DFT results

With r2SCAN+U, we obtain for triclinic Cu7 O19 V6 [#2] a calculated bandgap energy of 1.03 eV.
With r2SCAN meta-GGA, we obtain for orthorhombic Hf3 N1 P1 [#63] a bulk modulus of 195 GPa.
With r2SCAN meta-GGA, we obtain for tetragonal Ag1 Cu1 Mg2 [#123] an E_f of -0.13 eV atom⁻¹.
Calculations on the monoclinic B1 Ba1 S3(10-1) surface [#14] with r2SCAN+rVV10 yield an E_surf of 0.52 J m⁻².